Calculated properties

We ran HSE06 on the Al-N pair (Al(Si)–N(C)) in 4H-SiC and found that its complex binding energy for (Al(Si)-N(C))⁰ from Al(Si)¹⁻ + N(C)¹⁺ (energy cost of separating the pair) is 1.06 eV. We ran HSE06 on the Ge-Zn pair (Ge(In)–Zn(In)) in bixbyite In2O3 in Ia-3, no. 206 and found that its complex binding energy for Fermi energy at mid-gap (energy cost of separating the pair) is 0.49 eV, its complex binding energy for Fermi energy at the conduction band edge (energy cost of separating the pair) is 0.49 eV and its complex binding energy for neutral defects (energy cost of separating the pair) is 2.28 eV. When the Al-H pair (Al(Si)–H(i)) in hafnon (HfSiO4) is calculated with PBE0, the complex binding energy for (Al(Si)-H(i))¹⁺ from Al(Si)⁰ + H(i)¹⁺ (energy cost of separating the pair) is 0.45 eV, the complex binding energy for (Al(Si)-H(i))⁰ from Al(Si)¹⁻ + H(i)¹⁺ (energy cost of separating the pair) is 0.83 eV and the complex binding energy for (Al(Si)-H(i))²⁻ from Al(Si)¹⁻ + H(i)¹⁻ (energy cost of separating the pair) is -0.26 eV. When the Zn-vacancy pair (Zn(In)–V(In)) in InP is calculated with r2SCAN (remark: Zn_In–v_In can rearrange into a lower defect; v_In can rearrange into a lower defect), the complex binding energy for (Zn(In)-V(In))³⁻ from Zn(In)¹⁻ + V(In)²⁻ (energy cost of separating the pair) is -0.34 eV. When the Al-Cl pair (Al(Ga)–Cl(O)) in beta-Ga2O3 is calculated with PBE0, the complex binding energy for (Al(Ga)-Cl(O))¹⁺ from Al(Ga)⁰ + Cl(O)¹⁺ (energy cost of separating the pair) is -0.05 eV. We ran HSE06 on the vacancy-vacancy pair (V(Se)–V(Se)) in ZnSe and found that its complex binding energy for (V(Se)-V(Se))⁴⁺ from V(Se)²⁺ + V(Se)²⁺ (energy cost of separating the pair) is -1.48 eV, its complex binding energy for (V(Se)-V(Se))²⁺ from V(Se)⁰ + V(Se)²⁺ (energy cost of separating the pair) is 0.45 eV and its complex binding energy for (V(Se)-V(Se))⁰ from V(Se)⁰ + V(Se)⁰ (energy cost of separating the pair) is 0.45 eV. We ran HSE06 on the Ca-H pair (Ca(Hf)–H(i)) in monoclinic HfO2 in P21/c, no. 14 (remark: the host may rearrange around Ca_Hf(0)) and found that its complex binding energy for neutral defects (energy cost of separating the pair) is 4.55 eV. When the Mg-Zn pair (Mg(Ga)–Zn(Ga)) in GaN is calculated with HSE06, the complex binding energy for (Mg(Ga)-Zn(Ga))⁰ from Mg(Ga)⁰ + Zn(Ga)⁰ (energy cost of separating the pair) is 0.26 eV, the complex binding energy for (Mg(Ga)-Zn(Ga))¹⁻ from Mg(Ga)¹⁻ + Zn(Ga)⁰ (energy cost of separating the pair) is 0.18 eV and the complex binding energy for (Mg(Ga)-Zn(Ga))²⁻ from Mg(Ga)¹⁻ + Zn(Ga)¹⁻ (energy cost of separating the pair) is -0.50 eV. When Be on B's site next to interstitial H in cubic BAs in F-43m is calculated with r2SCAN, the complex binding energy for (Be(B)-H(i))⁰ from Be(B)¹⁻ + H(i)¹⁺ (energy cost of separating the pair) is 0.97 eV and the complex binding energy for (Be(B)-H(i))²⁻ from Be(B)¹⁻ + H(i)¹⁻ (energy cost of separating the pair) is -0.36 eV. We ran HSE06 on the F-vacancy pair (F(O)–V(Si)) in sinoite (Si2N2O) (remark: the host may rearrange around v_Si(-2); v_Si can rearrange into a lower defect) and found that its complex binding energy for (F(O)-V(Si))¹⁻ from F(O)¹⁺ + V(Si)²⁻ (energy cost of separating the pair) is 3.75 eV. We ran HSE06 on the Hf-Sn pair (Hf(In)–Sn(In)) in InGaZnO4 in P2/m, no. 10 (an ordered alloy) and found that its complex binding energy for (Hf(In)-Sn(In))²⁺ from Hf(In)¹⁺ + Sn(In)¹⁺ (energy cost of separating the pair) is -0.27 eV. We ran r2SCAN on the Be-Mg pair (Be(B)–Mg(B)) in zinc-blende BN and found that its complex binding energy for (Be(B)-Mg(B))⁰ from Be(B)¹⁻ + Mg(B)¹⁺ (energy cost of separating the pair) is 0.74 eV, its complex binding energy for (Be(B)-Mg(B))¹⁻ from Be(B)¹⁻ + Mg(B)⁰ (energy cost of separating the pair) is 0.29 eV and its complex binding energy for (Be(B)-Mg(B))²⁻ from Be(B)¹⁻ + Mg(B)¹⁻ (energy cost of separating the pair) is -0.75 eV.